Crystal; Space group; Method; Result
cubic cesium lead bromide; -; r²SCAN+rVV10; occupied Br 4p band center relative to the valence band maximum -2.63 eV
Ba2MgSnSe5; Cmc21; r²SCAN with spin–orbit coupling; "valence-band spin splitting 0.00 meV; valence-band spin-splitting coefficient α 0.05 eV Å; CB spin splitting 0.00 meV; spin-splitting strength α in the conduction band 0.10 eV Å"
Na2ScPaS4; P2/m; r2SCAN meta-GGA; E_f -1.84 eV per atom
Mn5V4O12; C2/c; r²SCAN+U; "effective mass of holes in the [101̄] direction 8.9 m_e; mh at 26° to the (100) plane normal 18 m_e; b-axis hole effective mass 22 m_e"